Within HSE, magnesium tetraboride (#62) is found to have a computed min. direct gap of 1.09 eV. LaBeCl5 (C2/c) was studied in r2SCAN+rVV10, where its ΔE_f equals -2.3 eV per atom. Lu₃Ni₂CuGa₃ intermetallic (#189) (spin-paired calculation) was studied in r²SCAN, where its ΔE_f equals -0.6 eV per atom. Within r²SCAN, cerium carbonate fluoride (#189) is found to have a density of 4.98 g/cm3, a decomposition energy (negative if stable) of 23 meV atom⁻¹ and a cohesion energy of 6.37 eV per atom. Experimentally, Ce(CO3)F (hexagonal, P-62c) has a density of 5 g/cm³. Within r2SCAN+rVV10, La₂NCl₃ (#132) is found to have a volume per atom of 24 Å3/atom. Within r²SCAN, CoOs3Al5 (Cmcm) is found to have a density of 10.68 g/cm3, a decomposition energy (negative if stable) of 39 meV atom⁻¹, a cohesion energy of 5.73 eV per atom and a DOS(E_F) of 0.40 per eV per atom. YbPtGa₂ intermetallic (#63) was studied in GGA-PBE, where its computed band-gap energy equals 0.0 eV. β-Ga2O3 (C2/m) was studied in r2SCAN+rVV10, where its density equals 5.98 g/cm3, its decomposition energy (negative if stable) equals -367 meV atom⁻¹ and its cohesion energy equals 5.07 eV per atom. Experimentally, it has a density of 5.88 g/cm³ (beta) and a cohesive energy of 4.9031 eV per atom (β, monoclinic, 0 K). Within r²SCAN, Bi2O3 (P-421c) is found to have a computed min. direct gap of 2.09 eV. In the lab, it shows a band gap of 2.58 eV (β, tetragonal). Within r2SCAN+U, BaLaFeO₃ (barium lanthanum iron oxide) (#166) is found to have a density of 5.48 g/cm3. Within r²SCAN, BaHgO2 (P-31m) is found to have a net magnetization of 0.0 μB/atom. MgVO₃ (magnesium vanadium oxide) (#9) was studied in r2SCAN+U fit to orders, Monte Carlo, where its Curie temperature from exchange parameters fitted to energies of magnetic configurations equals 70 K.